Calculated properties

formula  space group  system  method  remark  result
one adsorbed Co atom on an Mo(211) substrate  -  -  r²SCAN+rVV10  functionals disagree on its spin; the slab's magnetism may be an artefact  d_min(adatom–Mo) at the lowest-energy adsorption site 2.39 Å; height above the topmost atom of the clean surface at the most stable adsorption site 1.11 Å; Bader charge q in the most favorable site -0.27 e; magnitude of the Hirshfeld atomic spin population N↑ − N↓ of the adatom at the minimum-energy site 1.96 μ_B
monoclinic (P21/c) Hf0.5Zr0.5O2 with Al on 3.12% of the cation sites and H on 1.56% of the anion sites  -  stress-free, one quasi-random Zr16Hf15AlO63H cell  r²SCAN+rVV10  not checked against measurements  shortest axis of the pseudocubic unit cell 5.110 Å; intermediate pseudo-cubic cell parameter 5.188 Å; max(apc, bpc, cpc) 5.290 Å
F diffusion along the Σ13 (31-40)[0001] symmetric tilt grain boundary in hcp Ru  -  -  r2SCAN  this method missed its lab check  substitutional fluorine energy relative to the most stable fluorine state there 0.00 eV; energy of substitutional F paired with an Ru-site vacancy, relative to the lowest-energy F state there 0.93 eV; excess energy of F on an interstitial site over the most favorable F configuration there 0.15 eV
monoclinic hafnium(IV) oxide  P21/c  carbon–tin complex (C_{O}–Sn_{Hf}), charge -1, spin 1/2, on the O site with 4 Hf at a mean 2.20 Å, about C1 symmetry, nucleus: C with 1 Sn at 2.06 Å and 3 Hf at 2.24 to 2.31 Å, part of the defect and with the most spin  DD-PBE0 on HSE06 geometries  this charge is never the stable one  carbon-13 contact hyperfine coupling 34.7 MHz; ¹³C anisotropic hyperfine parameter b (A∥ = a + 2b) 61.5 MHz; net spin within the atom's Voronoi cell 0.726 electrons
gas-phase dissociation Rh(NMe2)2⁺ → Rh(NMe2) + NMe2⁺ (rearranged)  -  -  ωB97M-V//ωB97X-D3(BJ)  not checked against measurements; unsure, as CCSD(T) disagrees; a ground state's spin is unsure; spin-contaminated  E_diss at 0 K 1.49 eV
monoclinic gallium sesquioxide  -  zirconium–oxygen complex (Zr_{Ga}–O_{i}), charge 0, spin 1/2, on the Ga site with 6 O at a mean 2.00 Å, about C1 symmetry, nucleus: Zr with 7 O at 2.05 to 2.24 Å, part of the defect, 2.08 Å from the atom with the most spin  r²SCAN on HSE06 geometries  this charge is never the stable one; the isotropic part lacks core polarization; in a test radical the isotropic part was over 25% off the all-electron value  b(⁹¹Zr) (axial hf coupling, A∥ = a + 2b) -0.75 MHz
hafnium zirconate  Pc  carbon–titanium complex (C_{O}–Ti_{Hf}), an ordered alloy, in its lowest form at each charge  DD-r²SCAN  not checked against measurements  ΔV_rel (q = +2, EF = EV) -0.2 Å³; V_rel (q = +2, EF = CBM) 4.2 Å³; linear strain dependence of the formation energy under in-plane biaxial tension on (001), defect charge +2, Fermi level pinned at the valence band edge 6 meV/%; dE_f/dε (uniaxial stress ∥ [100], tensile ε > 0, q = +2, EF = E_VBM) 15 meV/%
reaction 5 Mo((CH3)3CN)2(N(CH3)2)2(g) + Si3H8(g) → Mo5Si3(s) + 10 CH3C(CH2)CH3(g) + 20 HCN(g) + 29 H2(g)  -  -  optB88-vdW//rev-vdW-DF2  this method missed its lab check, putting depositions too far uphill  reaction energy from total electronic energies 40.81 eV; thermodynamic driving force as ΔG of reaction at 200 °C, each gas at 1 bar -2.24 eV; thermodynamic driving force as ΔG of reaction at 300 °C, each gas at 1 bar -9.64 eV; thermodynamic driving force as ΔG of reaction at 400 °C, each gas at 1 bar -17.10 eV
ML HfSe2/ML Ga2Se3 vdW heterostructure (Ga2Se3 in the polar α-In2Se3 phase)  -  1×1 on 1×1 cells, the polar layer strained to fit  r²SCAN+rVV10  not checked against measurements  magnitude of the dipole-induced potential step across an isolated α-In2Se3-type Ga2Se3 layer on this lattice 1.305 V
ZrSiO4  I41/amd  Y on Zr's site next to a vacancy of O, charge +1, atom: Y with 7 O at 2.15 to 2.38 Å, part of the defect  HSE06 ΔSCF on r²SCAN geometries  such values missed their lab check, which had only other elements  Y 3d core-level binding energy shift relative to substitutional Y on the Zr site in charge state -1 0.99 eV
MoSi2  I4/mmm  Mn on Si's site, rich limits set by the pure elements or spontaneous vacancies, ignoring other compounds  optB86b-vdW on r²SCAN geometries  not checked against measurements; may not be converged with the cell's size  dissolution energy of Mn from bulk Mn (Mo-rich) 1.03 eV; dissolution energy of Mn from bulk Mn (Si-rich) 1.72 eV
fluorinated wurtzite ZnO(10-10), with 11.9 F per nm²  -  ligand transfer F* + HfCl4 → Cl* + HfFCl3, which hands Cl to a top Zn atom (originally bonded to 4 F and 1 O), 1.34 nm² cell  rev-vdW-DF2//r²SCAN+rVV10  r2SCAN+rVV10 missed its lab check on barriers; a higher saddle may lie on the way; a more strongly bound state lies off this path; the saddle may be that of another motion; the surface is metastable, as it has a lower form  largest cumulative energy rise from any state to a later one on the reaction and desorption pathway 0.89 eV
a shorted capacitor of polar (Pca21) Hf0.5Zr0.5O2 (001) between Ni(001) electrodes  -  4 cation planes thick, ordered alloy, fcc Ni strained to fit the film, abrupt single-domain model, polarization counted from cubic fluorite  r²SCAN+rVV10  not checked against measurements  avg. out-of-plane polar cation–anion offset (bulk) 0.29 Å
amorphous Ga-Zn oxide (Ga:Zn = 1:2)  -  metal with a share of the trapped electrons at interstitial H (charge -1; with two electrons trapped on metals)  HSE06 ΔSCF on r²SCAN geometries  not checked against measurements; a learned potential made the glass; some sites may ionize in a larger cell; most sites include a lasting rearrangement of the glass; most sites are probably less stable than at charge +1  1σ width of the Zn 2p core-level shift (CLS) distribution for the 38 sites where that species is Zn 0.34 eV
Ge4Se3S  P-1  tellurium atom occupying a selenium lattice site (Te_{Se}), an ordered alloy, on the 2i site with 3 Ge neighbours at a mean 2.56 Å  DD-RSH-CAM  -  only stable charge state 0.00 e
non-polar orthorhombic (Pbcn) Hf0.75Zr0.25O2 with Sc on 6.25% of the cation sites and compensating vacancies on 1.56% of the O sites  -  stress-free, one quasi-random Hf23Zr7Sc2O63 cell  HSE06 on r²SCAN+rVV10 geometries  not checked against measurements  E_HOMO − E_HOMO(polar Pca2_1 phase), anion-aligned -0.38 eV; ΔEC relative to the polar Pca21 phase (aligned at the anions) -0.12 eV
Ru2Al3  I4/mmm  osmium diffusing by the vacancy mechanism, on Ru's site, paired with a vacancy of Ru, rich limits set by the pure elements or spontaneous vacancies, ignoring other compounds  RPBE on r²SCAN geometries  the same calculation in r2SCAN missed its lab check; an upper bound; diffusion in real samples may be far faster  activation energy of diffusion with equilibrium vacancies, Ru-rich 5.15 eV; activation energy of diffusion with equilibrium vacancies, Al-rich 3.47 eV
Al3Lu  Pm-3m  one extra Lu atom, having taken the site of one Al, which it pushed off  PBEsol + dilute-defect thermodynamics  not checked against measurements  effective defect formation energy in the stoichiometric compound at low temperature 3.90 eV
zinc-blende GaP  F-43m  interstitial B, in the lowest form on its migration path  PBEsol  a rival form or path lies close; not checked against measurements  lowest diagonal component of the elastic dipole tensor in its principal axes, for charge state -1 and a Fermi level at the valence band edge (positive if it swells the crystal) -3.6 eV; middle of the three eigenvalues of the elastic dipole P, charge state q = -1, Fermi level pinned at the VBM, P > 0 for expansion 0.5 eV; most positive principal value of the elastic dipole tensor for charge state -1, Fermi level pinned at the VBM (positive for an expansive defect) 16.1 eV
a Ga dangling bond (backed by three N) with Zn in place of the Ga near the interface of Al2O3 on Al0.25Ga0.75N(0001)  -  0.8 Å into the Al0.25Ga0.75N from interface 1, the Ga face, (0001), of Al0.25Ga0.75N against Al2O3  HSE06  one site in one model; shallow levels aren't counted  charge state with the lowest formation energy at every Fermi level in the Al0.25Ga0.75N gap 0.00 e
germanium  -  bismuth–phosphorus complex (Bi_{Ge}–P_{Ge}), net spin 1 μB at charge +1 and 0 μB at charge 0  r2SCAN  one charge is never the lowest (negative U); it has rearranged away from the named sites; one vibration describes it poorly; such barriers missed their lab check, and real ones can be far lower  classical hole capture barrier at charge 0 from the configuration coordinate diagram 0.12 eV
anatase TiO2(101) covered with 10.3 F per nm²  -  reaction Ti* + NH3(g) → Ti(NH3)* at a top Ti atom (originally bonded to 4 O and 2 F), 1.16 nm² cell  rev-vdW-DF2//r²SCAN+rVV10  not checked against measurements  reaction energy of ligand uptake -0.66 eV
Si(111), with one H on each top Si atom  -  band of the N-C stretch of CH2 bonded to C and N (mixed with the N-C stretch of CH3 bonded to N; 3 modes per cell) at the reacting site after the step Si-H* + Hf(NEtMe)4 → Si-Hf(NEtMe)3* + HNEtMe, 1.2 nm² cell  rev-vdW-DF2  not checked against measurements; the product may have lower forms  out-of-plane IR intensity per cell 9.9 km/mol
reaction RhCp(CO)2* → RhCp(CO)* + CO* on Rh(211)  -  -  RPBE//rev-vdW-DF2  a bond is so stretched that an adsorbate may be little more than its pieces; the path may not begin at the reactant's pose; it probably has a faster way to split  ETS − EIS, with the adsorbed reactant as initial state 0.13 eV
gaseous GeH2Et2  -  name: diethylgermane  G0W0@ωB97X-D3(BJ)//ωB97X-D3(BJ)  -  negative of the energy of occupied level 7 relative to vacuum, counted from the highest, degenerate levels grouped 15.3 eV; negative of the energy of occupied level 8 relative to vacuum, counted from the highest, degenerate levels grouped 15.6 eV; negative of the energy of occupied level 9 relative to vacuum, counted from the highest, degenerate levels grouped 17.2 eV
bare RuO2(110)  -  ordered monolayer of C6H6O (R-OH → RO* + H*, R = phenyl, H* on a surface anion)  BEEF-vdW on rev-vdW-DF2 geometries  not checked against measurements; r2SCAN+rVV10's magnetism here may be an artefact; a small difference, which magnifies errors; at one density or more, without spin, though the layer may be magnetic  ΔE per added molecule (2.55 → 3.40 molecules/nm², ΔE < 0 favorable) -0.7 eV; ΔE per added molecule (3.40 → 5.10 molecules/nm², ΔE < 0 favorable) -0.5 eV
single Cr adatom at an A step (with a square microfacet) of Co(0001)  -  -  transition-state theory on r²SCAN+rVV10 with RPBE's prefactor  this method missed its lab check on barriers; functionals disagree on its spin  hop frequency per pathway on the terrace at 25 °C 5.2e+10 s⁻¹
α-quartz SiO2  P3221  As on Si's site next to S on O's site, charge 0, spin 1/2, about C1 symmetry, nucleus: S with 1 Si at 2.07 Å and 1 As at 2.34 Å, part of the defect and with the most spin  r²SCAN on HSE06 geometries  the isotropic part lacks core polarization  isotropic ³³S hyperfine constant 35.7 MHz; anisotropic ³³S hyperfine parameter b (A∥ = a + 2b) 47.6 MHz
InAl3P4  P-43m  gold in an interstitial position (Au_{i}), an ordered alloy  r²SCAN with HSE06 band edges  a lower state may be missing; such peaks were too low in GaN  vertical emission energy for radiative hole capture by the 0 state 1.32 eV
SiH3Cl* → SiH2Cl* + H* on δ-Ni2Si(100) (b < a < c), Ni-terminated, 5.7 Cl nm⁻² precoverage  -  1.05 nm² cell  harmonic transition-state theory on r²SCAN+rVV10//rev-vdW-DF2  the same calculation in rev-vdW-DF2 missed its lab check on clean surfaces' barriers; the layer rearranges into a higher form than its reference, and a lower one may exist; the barrier may be too high, as the path starts above the reactants' lowest state  log10 of the forward rate constant in s⁻¹ at 200 °C 9.0; log10 of the forward rate constant in s⁻¹ at 300 °C 9.7; log10 of the forward rate constant in s⁻¹ at 400 °C 10.2
cation-deficient wurtzite Zn0.67Mg0.33O with 4.17% of cation sites vacant to compensate Sc on 8.33% of cation sites  -  stress-free, one quasi-random Zn26Mg16Sc4O48 cell  PBEsol  the same calculation in r2SCAN+rVV10 missed its lab check  ε∞,⊥ 3.93; ε∞ (E ∥ c) 4.05
wolfram  Pm-3n  interstitial lithium diffusion  optB86b-vdW on r²SCAN geometries  not checked against measurements  dissolution energy of Li at the rate-limiting saddle point (reference: bulk lithium) 5.47 eV